At the r²SCAN level, SrAg2GeSeS3 (space group P1) shows an elastic constant (C44) of 19.5 GPa, an elastic constant (C55) of 18.2 GPa, an elastic constant (C66) of 16.6 GPa, an elastic constant (C14) of -6.0 GPa, an elastic constant (C15) of 6.9 GPa and an elastic constant (C16) of -5.4 GPa. According to r2SCAN+rVV10, Cs2TcI4Br2 (space group C2/m) has a net moment of 0.00 μB/atom.